[RPBE//r2SCAN+rVV10] Si(100)-(2×1), with one OH and one H on each dimer, and every OH on the same side of the row, reaction O-H* + ZrCp(NMe2)3 → O-Zr(C5H5)(NMe2)2* + HNMe2 (first ligand exchange), 1.18 nm² cell (remark: not checked against measurements): adsorption energy E_ads of the reactant (negative = exothermic) = 0.33 eV, overall reaction energy ΔE (isolated reactants → isolated products) = -0.52 eV, reaction energy at the best site found, after byproduct desorption and relative to the separated reactants = -0.88 eV, reaction energy from isolated reactants to adsorbed products (before desorption) = 0.56 eV, volatile by-product desorption energy = -1.08 eV
[rev-vdW-DF2//r2SCAN+rVV10] α-cristobalite SiO2(101) with 4.9 F atoms per nm², ligand transfer F* + AlF(CH3)2 → CH3* + AlF2(CH3), which hands CH3 to a top Si atom (originally bonded to 3 O and 1 F), 1.63 nm^2 surface supercell (remark: not checked against measurements): E_ads before reaction (negative = bound) = -0.46 eV, overall reaction energy, separated reactants to separated products = -0.67 eV, reaction energy from the separated reactants to the adsorbed products, before desorption = -1.15 eV, ΔE_des of the gaseous product = 0.48 eV